Calculated properties

(001) FeLaSi surface (P4/nmm) by r²SCAN -> r2SCAN E_ads(NH₃, molecular) -0.58 eV